At the r²SCAN+rVV10 level, AlSnTe3 (P-31m) (-1% biaxial strain in the (0001) plane) (remark: without LO-TO splitting) shows a highest zone-center phonon of 285 cm⁻¹.